Calculated properties

| formula | symmetry | method | enthalpy of formation [eV atom⁻¹] | experiment |
|---|---|---|---|---|
| Li2Mo3S4 | P1 | DFT (r2SCAN) | -1.08 | - |
| lithium strontium tin telluride Li2SrSn2Te4 | R-3m | DFT (r2SCAN) | -0.92 | - |
| yttrium niobium nitride YNbN2 | Pnma | DFT (r2SCAN) | -1.61 | - |
| Sr2Si3O8 | P21/c | DFT (r2SCAN) | -3.14 | - |
| Na2O2 (sodium peroxide) | I41/acd | DFT (r2SCAN) | -1.18 | Na2O2 (hexagonal, P-62m): formation enthalpy -513.2 kJ/mol, or -1.33 eV/atom (298 K) |
| Ba4Be3SiO6N2 | C2/m | r2SCAN+rVV10 | -2.54 | - |
| zirconium niobium carbide ZrNb2C2 | Fddd | DFT (r2SCAN) | -0.70 | - |
| cesium cadmium sulfide Cs2Cd6S7 | P42nm | r2SCAN+rVV10 | -0.94 | - |
| CuAlSi2N4 | Pc | DFT (r2SCAN) | -1.07 | - |
| Y2Cu8InSn intermetallic | P-4m2 | DFT (r2SCAN) | -0.26 | - |
| KLiBa2(O2)F4 | Cmc21 | r2SCAN+rVV10 | -3.00 | - |
| Hf4B2AsTe | Pmma | DFT (r2SCAN) | -0.89 | - |
| CsRbHf4Zr4N10 | Pmc21 | r2SCAN+rVV10 | -1.76 | - |
| Na20Ag4PbGe7Se28 | P1 | HSEsol | -0.82 | - |
| Al3O3(PO4) | P21/c | DFT (r2SCAN) | -2.91 | - |
| CoNi2OsRh2IrPt3 | P4mm | DFT (r2SCAN) | -0.06 | - |
| rubidium calcium mercury fluoride Rb2CaHgF6 | P21/c | DFT (r2SCAN) | -2.94 | - |
| HgZn(SH)SCl | P21/m | HSE06+D3 | -0.60 | - |
| CoGa2 intermetallic | Fddd | r2SCAN+rVV10 | -0.07 | - |
| Ba2RhHO2 | Immm | DFT (r2SCAN) | -1.75 | - |
| thallium palladium oxide TlPd2O4 | I41/a | DFT (r2SCAN) | -0.67 | - |
| KBa7Sr7Gd(O2)16 | P1 | DFT (r2SCAN) | -2.05 | - |
| KCu2SbSe4 | I-42m | r2SCAN+rVV10 | -0.39 | - |
| Li2NiO2 | R-3m | r2SCAN+U+rVV10 | -1.68 | - |
| lithium barium arsenide LiBaAs | P63/mmc | DFT (r2SCAN) | -1.18 | - |
| Y4Ta3C7 | R-3m | DFT (r2SCAN) | -0.53 | - |
| magnesium niobium oxide Mg3Nb2O8 | C2/m | DFT (r2SCAN) | -2.95 | - |
| Hf3TiO2N4 | Ibca | DFT (r2SCAN) | -2.35 | - |
| rubidium sodium ruthenium bromide Rb2NaRuBr6 | I4/m | r2SCAN+rVV10 | -1.31 | - |
| Al2GeTe2 | P3m1 | r2SCAN+rVV10 | -0.37 | - |
| Cu5Si (pentacopper silicide) | P-62m | DFT (r2SCAN) | -0.05 | - |
| CsZr6GaSi9Te2 | Pmm2 | r2SCAN+rVV10 | -0.78 | - |